Computed values

PbGeSi14 in P-4m2 by GFN1-xTB (tight binding) => lowest zone-centre optic mode frequency (negative when imaginary) 54.76 cm^-1
Ge2Si2TaZr in C2, No. 5 by MACE-MPA-0 (machine-learned potential) => lowest zone-centre optic mode frequency (negative when imaginary) 110.1 cm^-1
Li2NbO6P in R3, No. 146 by GGA-PBE => lowest zone-centre optic mode frequency (negative when imaginary) 177.1 cm^-1, mean high-frequency relative permittivity 4.147, long-wavelength refractive index n∞ averaged over polarisation directions 2.037, Δn (ne − no) -0.376
GeSiC2 in P-4m2 by GGA-PBE => lowest zone-centre optic mode frequency (negative when imaginary) 281.8 cm^-1, mean high-frequency relative permittivity 7.574, long-wavelength refractive index n∞ averaged over polarisation directions 2.752
Ru2Si2Y in I4/mmm, No. 139, at p = 12 GPa by r²SCAN => lowest zone-centre optic mode frequency (negative when imaginary) 161.1 cm^-1
ordered Ga0.5Al0.5N in P3m1, No. 156, [1-100] axis strained by -1.5%, remaining dimensions unchanged by MACE-MPA-0 (machine-learned potential) => lowest zone-centre optic mode frequency (negative when imaginary) 172.6 cm^-1
GaP in P63/mmc, No. 194 by r2SCAN+rVV10 => lowest zone-centre optic mode frequency (negative when imaginary) -97.12 cm^-1
α-Zr in P63/mmc, No. 194, +3% biaxial strain parallel to (10-10) by GGA-PBE => lowest zone-centre optic mode frequency (negative when imaginary) 68.29 cm^-1
hcp Co in P63/mmc, +2.4% biaxial strain in the (0001) plane by PET-OMat-S (machine-learned potential) => lowest zone-centre optic mode frequency (negative when imaginary) 151.7 cm^-1
BiP in R3m by PET-OMat-S (machine-learned potential) => lowest zone-centre optic mode frequency (negative when imaginary) 160.5 cm^-1
rutile O2Sn, +0.5% biaxial strain parallel to (001) by PET-MAD-S 1.6 (machine-learned potential) => lowest zone-centre optic mode frequency (negative when imaginary) 114.5 cm^-1
KSbSn in P63mc, No. 186 by GGA-PBEsol => lowest zone-centre optic mode frequency (negative when imaginary) 29.09 cm^-1